LDA run on Mo-Co-Cu-Ni compound Mo4Co2CuNi in Pmm2, no. 25, periodic 1/1 multilayer (remark: doubtful: it includes the strain energy of another functional's geometry) finished: formation enthalpy = 0.03 eV per atom
r2SCAN run on Zn2Si in Fm-3m finished: atomic volume = 16.6 Å³/atom
WC run on Fe6AlGa in P4/mmm, 1 + 1 superlattice finished: computed band gap Eg = 0.00 eV
mBEEF run on nickel platinum silicide NiPtSi in P4/nmm, no. 129 (remark: doubtful: it includes the strain energy of another functional's geometry) finished: formation enthalpy = -0.66 eV per atom
PBEsol run on Ba-Li-Ag-Ga compound BaLiAgGa in P2_1/m, no. 11, periodic 2/2 multilayer finished: density of states N(E) averaged over approximately EF ± 0.4 eV = 0.603 states/eV per atom
MACE-MPA-0 (machine-learned potential) run on Ti-Sn-Pb compound Ti6SnPb in Pm-3, no. 200, periodic 1/1 multilayer finished: bulk modulus K = 110 GPa
MVS run on W-Co-Pt compound WCo4Pt in F-43m, no. 216 finished: density of states N(E) averaged over approximately EF ± 0.4 eV = 1.165 states/eV per atom, degree of spin polarisation around EF = -61.01 %, maximum local spin moment = 1.779 μ_B
EAM (force field) run on MoW in P4/mmm, 3 + 3 superlattice finished: atomic volume = 15.8 Å³/atom
r2SCAN run on Mg2SiAl2 in P2/m finished: density of states N(E) averaged over approximately EF ± 0.4 eV = 0.354 states/eV per atom
PBEsol run on Ta-Cu compound Ta5Cu in P4/mmm, no. 123 finished: formation enthalpy = 0.06 eV per atom
r2SCAN run on AuCd-type NbPt finished: length of lattice vector a = 4.630 Å, lattice constant b = 2.784 Å, cell length c = 5.033 Å, mass density = 14.75 g/cc, mean distance to the closest neighbouring atom = 2.784 Å, average distance between Pt and its 12 nearest neighbours = 2.840 Å
AM05 run on SrPt2Ge in R-3m (remark: doubtful: it includes the strain energy of another functional's geometry) finished: formation enthalpy = -0.65 eV per atom
LDA run on silver indium gallium oxide Ag2InGaO4 in P2/m, no. 10, periodic 1/1 multilayer finished: computed band gap Eg = 0.32 eV
MGGAC run on tetragonal SiS2 in I-42d, no. 122 finished: computed band gap Eg = 4.02 eV
PBEsol run on SrAg2Pd in Cmcm finished: density of states N(E) averaged over approximately EF ± 0.4 eV = 0.350 states/eV per atom
MGGAC run on CaAg2Ge2 in I4/mmm finished: density of states N(E) averaged over approximately EF ± 0.4 eV = 0.292 states/eV per atom
PET-OMAD-S (machine-learned potential) run on Sr2Pt6BC in P4mm, no. 99, periodic 1/1 multilayer finished: formation enthalpy = -0.40 eV per atom
rMS-RPBEl run on Al2PBi in R-3m, no. 166 finished: density of states N(E) averaged over approximately EF ± 0.4 eV = 0.377 states/eV per atom
BLYP run on Ni-Pt-Cu compound NiPtCu6 in I4mm, no. 107, periodic 1/1 multilayer (remark: doubtful: it includes the strain energy of another functional's geometry) finished: formation enthalpy = -0.03 eV per atom
LDA run on KErO2 in R-3m (remark: doubtful) finished: density of states N(E) averaged over approximately EF ± 0.4 eV = 2.004 states/eV per atom
MACE-MPA-0 (machine-learned potential) run on SrCaGe2O6 in Pmma, no. 51, periodic 2/2 multilayer finished: formation enthalpy = -2.34 eV per atom
PBEsol run on Hf-Ti-Ag compound HfTiAg2 in P4mm, no. 99, periodic 1/1 multilayer (remark: doubtful: the average over energy may be far from the value at the Fermi level itself, and can even change the other way) finished: density of states N(E) averaged over approximately EF ± 0.4 eV = 0.533 states/eV per atom
MS2 run on barium platinum tin germanide BaPtSnGe2 in I4mm, no. 107 (remark: doubtful: it includes the strain energy of another functional's geometry) finished: formation enthalpy = -0.68 eV per atom
vdW-DF3-opt1 run on Ni-In compound NiIn2 in I4/mcm, no. 140 finished: atomic volume = 18.3 Å³/atom
PBEsol run on Li4Ag in I4/m finished: computed band gap Eg = 0.00 eV
HSE06 run on Pt-Al-In compound PtAlIn in P4/mmm, no. 123, periodic 2/2 multilayer finished: density of states N(E) averaged over approximately EF ± 0.4 eV = 0.325 states/eV per atom
HSEsol run on strontium calcium iridium oxide SrCaIr2O6 in C2/m, no. 12, periodic 2/2 multilayer finished: density of states N(E) averaged over approximately EF ± 0.4 eV = 0.110 states/eV per atom, degree of spin polarisation around EF = -92.95 %, maximum local spin moment = 0.555 μ_B
PBEsol run on Sc-Ag-Cu-In compound ScAgCuIn in F-43m, no. 216 finished: formation enthalpy = -0.33 eV per atom
PET-OMat-S (machine-learned potential) run on Mo-Co-Ga compound MoCo2Ga in I4/mmm, no. 139 finished: formation enthalpy = -0.09 eV per atom
PBEsol+DMFT run on marcasite-type RuN2 finished: max. long-lived d moment (PM state) = 0.148 μ_B, largest equal-time local magnetic moment of any d shell = 1.466 μ_B, quasiparticle mass renormalisation = 1.198
PBEsol+DMFT run on Nb-Pt compound NbPt2 in Immm, no. 71 finished: max. long-lived d moment (PM state) = 0.094 μ_B, largest equal-time local magnetic moment of any d shell = 1.722 μ_B, quasiparticle mass renormalisation = 1.062
r2SCAN run on vanadium germanide VGe2 in I4/mmm, no. 139 finished: formation enthalpy = -0.08 eV per atom